Simulation summary

Within vdW-DF-cx, a C_{Se} center in 1T-titanium diselenide (on 1 of 18 sublattice sites) is found to have an electronic density of states near the Fermi level (within about 0.4 eV) of 0.274 states/eV per atom.